Simulation summary

According to optB86b-vdW, a vertical stack of monolayer ZrSe2 (top) and polar monolayer CuBiP2Se6 (bottom) (√3×√3 on 1×1 cells, rotated by 30°, the polar layer strained to fit, the polar layer's dipole away from ZrSe2, which lies on its side without the Cu) (remark: not checked against measurements) has a valence band offset (ZrSe2 VBM minus polar-layer VBM) of 0.306 eV, a top of the ZrSe2 valence band referred to the vacuum level under the polar layer of -5.266 eV, a conduction-band offset (CBO) of ZrSe2 with respect to the polar layer of -0.511 eV and a vacuum-aligned CBM of ZrSe2 (vacuum reference below the polar layer) of -4.831 eV.